Computed values

* Mg$_{3}$MoN$_{4}$ (space group I$\bar{4}$2m): r2SCAN meta-GGA net moment 0.00 μB/atom
* ZnGa2GeN4 (space group I-42m): r2SCAN meta-GGA net moment 0.00 μB/atom
* TaCuGa$_{2}$ (space group P4/mmm): r2SCAN meta-GGA net moment 0.00 μB/atom
* ZrNiZn$_{4}$ (space group Cmcm): r2SCAN meta-GGA net moment 0.00 μB/atom
* SrSi$_{6}$N$_{8}$ (space group Imm2): r²SCAN+rVV10 net moment 0.00 μB/atom
* SrY$_{2}$Rh$_{9}$ (space group R$\bar{3}$m): r2SCAN meta-GGA net moment 0.00 μB/atom
* MnCr2O8 (space group P-3): r²SCAN+rVV10 (remark: the magnetic order is undecided) net moment 0.27 μB/atom
* NaPd3H2 (space group P4/mmm): r2SCAN meta-GGA net moment 0.00 μB/atom
* Th$_{3}$PS$_{2}$ (space group Immm): r2SCAN meta-GGA net moment 0.00 μB/atom
* Ta$_{2}$MnAl$_{3}$ (space group R$\bar{3}$m): r2SCAN meta-GGA net moment 0.00 μB/atom
* Mn5Si3-type pentatitanium trisilicide: r2SCAN meta-GGA net moment 0.00 μB/atom
* TaCo4Be3 (space group P4/mmm): r2SCAN meta-GGA net moment 0.00 μB/atom
* Sr$_{2}$Rh$_{4}$PtB$_{4}$ (space group Fmmm): r2SCAN meta-GGA net moment 0.00 μB/atom
* Rh4Zn3As (space group Im-3m): r²SCAN+rVV10 net moment 0.00 μB/atom
* MnPt$_{4}$ (space group I4/m): r2SCAN meta-GGA net moment 0.00 μB/atom
* SiSeS (space group P2$_{1}$/c): HSE06+D3 net moment 0.00 μB/atom
* K$_{4}$SeI$_{2}$ (space group Cmce): r²SCAN+rVV10 net moment 0.00 μB/atom
* Ti2ZnB2 (space group #65): r2SCAN meta-GGA net moment 0.00 μB/atom
* Ba$_{2}$H$_{3}$Br (space group P$\bar{3}$m1): r2SCAN meta-GGA net moment 0.00 μB/atom
* LaCrTeO$_{6}$ (space group P$\bar{3}$1c): HSE06 hybrid DFT net moment 0.00 μB/atom
* BiMnVO5 (space group P21/c): r²SCAN+U (remark: the magnetic order is undecided) net moment 0.62 μB/atom
* Th6Mn23-type Zr6Fe23 (space group Fm-3m): r2SCAN meta-GGA net moment 1.74 μB/atom
* Cu2Te3 (space group C2/m): optB86b-vdW net moment 0.00 μB/atom
* LaPtSi (space group I41md): r2SCAN meta-GGA net moment 0.00 μB/atom